crystal  symmetry  case  functional  remark  result  lab value
CdHgSeTe  R3m  -  PBEsol+D3(BJ)  -  calculated bandgap energy 0.00 eV  -
Cs2ThI6  Fm-3m, #225  -  DD-RSH-CAM  -  calculated smallest direct gap 5.052 eV  -
CdV2O6  Amm2  -  r2SCAN  doubtful  hole eff. mass (directional harmonic avg.) 2.059 mₑ  -
stannite-type silver zinc tin sulfide  -  at 6 GPa  HSE06  -  dilatation ΔV/V -8.093 %  -
Ca5Bi2O2  P4/mmm, #123  -  r2SCAN  -  cell volume per atom 24.2 Å³ per atom  -
TaNi7  C2/m, #12  spins alternating (010) planes  PBEsol  -  DOS within ~0.4 eV of E_F 1.426 states/eV per atom; maximum atom-resolved spin moment 0.000 Bohr magnetons; total energy minus that of the run with ferromagnetic starting moments -0.05 meV per Ni atom  -
BaFeSbO6  P312, #149  no spin  LDA  doubtful: it includes the strain energy of another functional's geometry  relative energy vs. the run started from ferromagnetic order 924.3 meV per Fe atom  -
TiTaCr4  F-43m  -  HSE06  -  calculated bandgap energy 0.00 eV  -
CaCu4In  F-43m, #216  at 2 GPa  HSE06  -  calculated bandgap energy 0.00 eV  -
ZrNbNi12Sb2  I4/mmm, #139  -  r2SCAN  -  formation enthalpy -0.20 eV/atom  -
tin monosulfide  P6_3mc, #186  -  PBEsol  -  formation enthalpy -0.30 eV/atom  SnS (Pnma): formation enthalpy -100 kJ/mol (298 K)
VCu3  Fm-3m  -  OFR2  -  cell volume per atom 11.8 Å³ per atom  -
Ni2PdIn2  P3m1, #156  -  r2SCAN  -  elastic tensor component C33 236.1 GPa; elastic tensor component C44 35.01 GPa; polycrystalline Poisson's ratio ν (Hill average) 0.354; v_L (polycrystal) 4.396 km/s; speed of sound (shear waves, polycrystal) 2.089 km/s; Debye temperature from elastic constants 275.5 K  -
C2H6O2  P212121  -  vdW-DF2  -  electron effective mass 1.54 mₑ  -
RuPd4NiSi3  Amm2  -  MACE-MPA-0 (machine-learned potential)  -  bulk elastic modulus 184 GPa  -
cubic perovskite strontium ferrate(IV)  -  -  r2SCAN  -  lattice parameter a 3.834 angstrom; density ρ 5.641 g/cm³; mean nearest-neighbour (NN) spacing 2.076 angstrom; shortest center-to-vertex distance in the Fe coordination polyhedron 1.917 angstrom; distance from iron to the furthest atom in its first coordination sphere 1.917 angstrom  a = 3.869 Å (perovskite, cubic or pseudocubic cell), density 5.488 g/cm³ (perovskite, from unit-cell volume)